{"formula": "AcHBrI", "sg": "R3m", "case": "S_Br, 1 in every 7 substituted", "xc": "rev-vdW-DF2", "cell parameter a [Å]": 4.331, "lattice constant c [Å]": 21.89, "average nearest-neighbor distance at the 6-coordinate dopant site [Å]": 3.030, "volume change per atom [%]": -0.988}
{"formula": "Cu₂InGaTe₄", "sg": "I4̄2m", "case": "Ge_Ga, 1 in every 4 substituted", "xc": "r2SCAN", "cell parameter a [Å]": 6.165, "lattice constant c [Å]": 12.22, "average nearest-neighbor distance at the 4-coordinate dopant site [Å]": 2.753, "volume change per atom [%]": 0.883}
{"formula": "YSc4In2N7", "sg": "C2/m", "case": "Cd substituting for Sc (site 2 of 2), 1 in 8", "xc": "r2SCAN", "cell parameter a [Å]": 10.72, "b-axis length [Å]": 3.282, "lattice constant c [Å]": 9.888, "average nearest-neighbor distance at the 6-coordinate dopant site [Å]": 2.395, "volume change per atom [%]": 1.206}
{"formula": "MgAu₆Ag", "sg": "P6̄m2", "xc": "r2SCAN", "cell parameter a [Å]": 5.793, "lattice constant c [Å]": 4.785}
{"formula": "Ca₃Pd₂In₃Ge", "sg": "P6̄2m", "xc": "r2SCAN", "cell parameter a [Å]": 7.644, "lattice constant c [Å]": 4.108, "ρ [g cm⁻³]": 5.992, "average nearest-neighbor distance [Å]": 2.927, "shortest interatomic contact [Å]": 2.837}
{"formula": "LN-type ZnSnO₃", "case": "P_Sn, 1 in every 8 substituted", "xc": "r2SCAN", "cell parameter a [Å]": 5.237, "lattice constant c [Å]": 13.96, "average nearest-neighbor distance at the 6-coordinate dopant site [Å]": 1.784, "volume change per atom [%]": -1.701}
{"formula": "BaCaSnAs2", "sg": "Cmc21", "xc": "HSE06", "cell parameter a [Å]": 4.125, "b-axis length [Å]": 17.89, "lattice constant c [Å]": 8.246, "ρ [g cm⁻³]": 4.866, "average nearest-neighbor distance [Å]": 2.889, "average distance between As and its 3 nearest neighbours [Å]": 2.848}
{"formula": "Cd₅Hg₃Se₄Te₄", "sg": "Pm", "case": "Zn_Hg (site 1 of 3), 1 in every 6 substituted", "xc": "r2SCAN", "cell parameter a [Å]": 7.332, "b-axis length [Å]": 4.478, "lattice constant c [Å]": 15.45, "average nearest-neighbor distance at the 4-coordinate dopant site [Å]": 2.559, "volume change per atom [%]": -1.529}
{"formula": "FrKAg₂Te₂", "sg": "P3̄m1", "case": "S_Te, 1 in every 8 substituted", "xc": "r2SCAN", "cell parameter a [Å]": 4.774, "lattice constant c [Å]": 10.48, "average nearest-neighbor distance at the 3-coordinate dopant site [Å]": 2.562, "volume change per atom [%]": -2.573}
{"formula": "In₄GaAl₃Sb₈", "sg": "Fmm2", "xc": "r2SCAN", "cell parameter a [Å]": 8.985, "b-axis length [Å]": 8.985, "lattice constant c [Å]": 25.49}
{"formula": "Cd₂Zn₃Te₅", "sg": "Cm", "case": "Al_Cd (site 2 of 2), 1 in every 6 substituted", "xc": "r2SCAN", "cell parameter a [Å]": 14.79, "b-axis length [Å]": 4.421, "lattice constant c [Å]": 10.92, "average nearest-neighbor distance at the 4-coordinate dopant site [Å]": 2.678, "volume change per atom [%]": 0.030}
{"formula": "ScSe", "sg": "P6₃/mmc", "xc": "r2SCAN", "cell parameter a [Å]": 3.819, "lattice constant c [Å]": 12.91}